r2SCAN+rVV10 gives a lone sulfur adatom on the graphene surface an adatom–C bond length (shortest) at the most stable site of 1.91 Å, an elevation above the unadsorbed surface's outermost atom at the energetically lowest site of 2.18 Å, a Bader partial charge at the energetically preferred site of -0.11 e and an absolute Hirshfeld spin moment of the adatom at its most stable site of 0.00 μB.